Simulation summary

- (101)-oriented alpha-cristobalite SiO₂ with a silanol number of 4.9 OH/nm2 (all single silanols), reaction Mg-O-H* + TiCl4 → Mg-O-TiCl3* + HCl (next cycle's ligand exchange; following O-H* + MgCp2 → O-Mg(C5H5)* + CpH and then O-Mg(C5H5)* + H2O → O-Mg(OH)* + CpH; the grafted Mg is bonded to two O and one OH of the surface), lateral cell size 1.63 nm²: HSE06-D3(BJ)//r2SCAN+rVV10 (remark: r2SCAN+rVV10 missed its lab check on barriers; other bonds change too; the reference surface relaxed to a lower form; the starting fragment isn't quite the equation's) activation barrier (from the adsorbed state) 0.78 eV, overall barrier (largest rise from any state to a later one, desorption included) 0.83 eV